Simulation summary

Within DFT (r2SCAN), 9R-BaRuO3 in R-3m is found to have a stiffness matrix element C11 of 194 GPa, a stiffness matrix element C12 of 72.4 GPa, a stiffness matrix element C13 of 65.9 GPa, a stiffness matrix element C33 of 238 GPa, a stiffness matrix element C44 of 35.0 GPa and a stiffness matrix element C14 of 0.6 GPa. tetragonal Ba5Ga2As in I4/mcm was studied in DFT (r2SCAN), where its maximum ρλ over the transport axes equals 170 ×10⁻¹⁶ Ω m² and its current spin polarisation P equals 6 %. Within DFT (r2SCAN), tetragonal Rh2GaSn in P4/mmm is found to have a n(Sn 5s) per atom summed over filled states of 1.3, a band center ε_5s − E_F of occupied Sn states of -8.75 eV, a n(Sn 5p) per atom summed over filled states of 2.5 and a band center ε_5p − E_F of occupied Sn states of -4.94 eV. Within DFT (r2SCAN), monoclinic La4Ag3Au in Pm is found to have a n(Au 5d) per atom summed over filled states of 9.5 and a band center ε_5d − E_F of occupied Au states of -5.01 eV. tetragonal Rb2(N3)Br in P4/mbm was studied in r2SCAN+rVV10, where its electron effective mass m_n* (density of states) equals 0.98 m_0, its effective density of states in the conduction band at 300 K equals 2.4e+19 cm⁻³, its E_CB2 − E_CB1 equals 0.22 eV, its hole mass equals 2.6 m_0, its m_dh* equals 4.4 m_0 and its effective density of states at the valence band edge at 300 K equals 2.3e+20 cm⁻³. Within r2SCAN+rVV10, C10H16N2O8 in P-1 is found to have an effective mass of holes in a direction inclined at 20° to [101] of 5.7 m_0, an effective mass of holes in a direction inclined at 6° to [10−1] of 9.2 m_0 and a hole effective mass at 4° from the normal to the ac plane of 32 m_0. orthorhombic Mg5Sn2 in Ibam was studied in DFT (r2SCAN), where its mean Bader charge on magnesium atoms equals 1.35 e and its mean Bader charge on tin atoms equals -3.37 e. tetragonal V3Mn2Fe in P4/mmm was studied in DFT (r2SCAN), where its bulk modulus B equals 102 GPa. monoclinic V2Pd8Ag in C2/m was studied in DFT (r2SCAN), where its mean atoms-in-molecules (AIM) basin volume for V equals 10.1 Å3, its mean atoms-in-molecules (AIM) basin volume for Pd equals 16.1 Å3 and its mean atoms-in-molecules (AIM) basin volume for Ag equals 15.3 Å3. Within DFT (r2SCAN), monoclinic Nb4WRh in P2/m is found to have a shear modulus of elasticity of 62.1 GPa, an E of 170 GPa, a Poisson's ratio (μ) of 0.37, a crystal density of 10.8 g/cm3, a bulk modulus (K) of 216 GPa and an A_U of 0.41. Within DFT (r2SCAN), Sc3CO2 in Immm is found to have a reflectivity (450 nm) of 21 %, a reflectivity (550 nm) of 17 %, a reflectivity (633 nm) of 5 % and a reflectivity (650 nm) of 5 %. tetragonal CrAgAl2 in P4/mmm was studied in DFT (r2SCAN), where its imaginary part of the dielectric constant due to interband transitions at 3 eV equals 15 and its imaginary part of the dielectric constant due to interband transitions at 5 eV equals 8.7. Within r2SCAN+rVV10, K5Na3I8 in R-3m is found to have a d_NN(Na–I) of 3.28 Å and a d_NN(K–I) of 3.40 Å. Within r2SCAN + spin-orbit coupling, orthorhombic In5S5Br in Pmn2_1 is found to have a bandgap (r2SCAN, SOC included) of 1.36 eV. Within hybrid DFT (HSE06), tetragonal ZnSnSi4O10 in P4/ncc is found to have a calculated band gap of 4.18 eV. Au2SiS3 in Cmc21 was studied in r2SCAN+rVV10, where its mean atoms-in-molecules (AIM) basin volume for Au equals 24.4 Å3, its mean atoms-in-molecules (AIM) basin volume for Si equals 6.0 Å3 and its mean atoms-in-molecules (AIM) basin volume for S equals 26.4 Å3. TlNb2PS10 in Pc was studied in DFT (r2SCAN), where its r2SCAN-calculated gap in the absence of spin-orbit effects equals 1.46 eV. monoclinic Sc3Pt4Al7 in C2/m was studied in DFT (r2SCAN), where its mean Bader charge on scandium atoms equals 1.63 e, its mean Bader charge on platinum atoms equals -3.77 e and its mean Bader charge on aluminum atoms equals 1.46 e. orthorhombic NdNiGa2 in Cmmm was studied in DFT (r2SCAN), where its reflectivity (450 nm) equals 38 %, its reflectivity (550 nm) equals 44 %, its reflectivity (633 nm) equals 49 % and its reflectivity (650 nm) equals 51 %. hexagonal CsLaO2 in P6_3/mmc was studied in hybrid DFT (HSE06), where its calculated smallest direct gap equals 4.32 eV and its calculated E_g^SOC equals 4.23 eV. monoclinic Gd8Sn3O8 in C2/m was studied in DFT (r2SCAN), where its mean Bader charge on gadolinium atoms equals 1.94 e, its mean Bader charge on tin atoms equals -1.43 e and its mean Bader charge on oxygen atoms equals -1.40 e. rhombohedral HfNb2Be9 in R-3m was studied in DFT (r2SCAN), where its reflectivity (450 nm) equals 51 %, its reflectivity (550 nm) equals 52 %, its reflectivity (633 nm) equals 55 % and its reflectivity (650 nm) equals 56 %. triclinic Li4Mo5O17 in P-1 was studied in DFT (r2SCAN), where its electron effective mass m_n* (density of states) equals 14 m_0, its effective density of states in the conduction band at 300 K equals 1.3e+21 cm⁻³, its E_CB2 − E_CB1 equals 0.06 eV, its hole mass equals 25 m_0, its m_dh* equals 12 m_0 and its effective density of states at the valence band edge at 300 K equals 1e+21 cm⁻³. Within r2SCAN+U shifted to the HSE06 gap, rhombohedral Bi2CoAlO6 in R3 is found to have a photon energy hν at the 1 per micron onset of direct absorption of 3.34 eV, a calculated blueshift of the absorption onset from the bandgap of 0.22 eV, a photon energy hν at the 10 per micron onset of direct absorption of 3.46 eV, an optical absorption coefficient for vertical transitions at a wavelength of 589 nm of 0.00 per μm and a theoretical maximum power conversion efficiency of a 0.5 μm thick solar cell from direct absorption of 1.9 %. monoclinic Ti3NbO8 in C2/m was studied in r2SCAN+U, where its electron effective mass m* equals 1.20 m_0. Within DFT (r2SCAN), orthorhombic YbPtIn4 in Cmcm is found to have a n(In 5s) per atom summed over filled states of 1.0, a band center ε_5s − E_F of occupied In states of -5.72 eV, a n(In 5p) per atom summed over filled states of 2.0 and a band center ε_5p − E_F of occupied In states of -3.32 eV. monoclinic SrSi(PO4)2 in C2/m was studied in DFT (r2SCAN), where its stiffness matrix element C44 equals 66.0 GPa, its stiffness matrix element C55 equals 58.2 GPa, its stiffness matrix element C66 equals 82.3 GPa, its stiffness matrix element C15 equals -25.2 GPa, its stiffness matrix element C25 equals -18.0 GPa and its stiffness matrix element C35 equals -13.0 GPa. hexagonal Mg3Si2O5(OH)4 in P6_3cm was studied in r2SCAN+rVV10, where its mean atoms-in-molecules (AIM) basin volume for Mg equals 4.5 Å3, its mean atoms-in-molecules (AIM) basin volume for H equals 2.7 Å3, its mean atoms-in-molecules (AIM) basin volume for Si equals 2.8 Å3 and its mean atoms-in-molecules (AIM) basin volume for O equals 16.0 Å3. Within r2SCAN+rVV10, triclinic C12H22N10O8 in P-1 is found to have a rate of change of the band gap with pressure of -18.9 meV/GPa, a calculated slope of E_g versus the natural logarithm of volume of 0.40 eV, a calculated derivative of the smallest direct gap with respect to ln V of -0.14 eV and a bulk modulus (K) of 21.0 GPa. Y2RhSb in P21/m was studied in DFT (r2SCAN), where its 400–700 nm absorption cross section per volume of a sphere in water in the small-particle limit equals 16 μm²/μm³ and its 700–1350 nm absorption cross section per volume of a sphere in water in the small-particle limit equals 5.0 μm²/μm³. orthorhombic C5H9O4PS in Pna2_1 was studied in r2SCAN + spin-orbit coupling, where its bandgap (r2SCAN, SOC included) equals 5.91 eV. CaPb3I8 in R-3m was studied in r2SCAN+rVV10, where its mean Bader charge on calcium atoms equals 1.53 e, its mean Bader charge on lead atoms equals 0.99 e and its mean Bader charge on iodine atoms equals -0.56 e.